First-principles data

When Ba3Br5Cl (Amm2) is calculated with DFT-PBEsol, the electron effective mass is 0.55 m_e.
We ran rev-vdW-DF2 on rhombohedral SnHfO$_{3}$ (#160) and found that its electron effective mass is 0.41 m_e.
We ran DFT (r2SCAN) on triclinic ordered NaAuBaTe$_{1.5}$Se$_{0.5}$ (#1) (remark: doubtful) and found that its electron effective mass is 0.54 m_e.
We ran AM05 on trigonal ordered BeCd$_{0.5}$Zn$_{0.5}$O$_{2}$ (#156) and found that its electron effective mass is 0.31 m_e.
When tetragonal SrWS$_{4}$ (#88) is calculated with DFT (LDA), the electron effective mass is 0.87 m_e.
We ran DFT-PBEsol on orthorhombic ordered Ta$_{2.5}$Nb$_{0.5}$N$_{5}$ (#38) (remark: doubtful) and found that its electron effective mass is 0.39 m_e.
We ran M11-L on RbRhO2 (R-3m) and found that its electron effective mass is 1.02 m_e.
When Sc2GeO5 (Cmc21) is calculated with HSE12, the electron effective mass is 0.62 m_e.
When Pb2TiSiO6 (P4/mmm) is calculated with PBEsol+U (remark: doubtful), the electron effective mass is 0.66 m_e.
We ran DFT (LDA) on ZnAlAsSe (R3m) and found that its electron effective mass is 0.10 m_e.
When HgPb3STe3 (R3m) is calculated with HISS, the electron effective mass is 0.44 m_e.
When tetragonal ordered Mg$_{0.2}$Cd$_{0.8}$Te (#119) is calculated with optB88-vdW, the electron effective mass is 0.08 m_e.
We ran r²SCAN+rVV10 on NaNCO (R3m) (at 10 GPa) and found that its electron effective mass is 0.59 m_e.
When Sc3LuO6 (P3m1) is calculated with optPBE-vdW, the electron effective mass is 1.17 m_e.
When orthorhombic Ba$_{4}$BiAsO$_{8}$ (#65) is calculated with rev-vdW-DF2, the electron effective mass is 0.53 m_e.
We ran HSE06+D3(BJ) on monoclinic C$_{2}$I$_{4}$S$_{2}$ (#14) and found that its electron effective mass is 0.71 m_e.
We ran r²SCAN+rVV10+SOC on monoclinic ZrSn$_{2}$S$_{2}$Se$_{4}$ (#12) and found that its electron effective mass is 0.85 m_e.
We ran r²SCAN+D3(BJ) on monoclinic ordered K$_{0.5}$Na$_{0.5}$ZrO$_{3}$ (#8) and found that its electron effective mass is 1.22 m_e.
We ran DFT (r2SCAN) on hexagonal CsAcO$_{2}$ (#194) and found that its electron effective mass is 0.57 m_e.
We ran hybrid DFT (HSE06) on tetragonal ordered Mg$_{0.5}$Cd$_{0.25}$Hg$_{0.25}$Te (#82) and found that its electron effective mass is 0.14 m_e.
We ran DFT (r2SCAN) on rhombohedral ordered Hg$_{0.2}$Zn$_{0.8}$Te (#160) and found that its electron effective mass is 0.08 m_e.
We ran DFT (r2SCAN) on cubic Sr$_{2}$AuP (#225) and found that its electron effective mass is 0.17 m_e.
We ran DFT (LDA) on cubic Cs$_{2}$SrOsO$_{6}$ (#225) and found that its electron effective mass is 0.75 m_e.
We ran DFT (LDA) on orthorhombic CaInCl$_{3}$ (#63) and found that its electron effective mass is 0.48 m_e.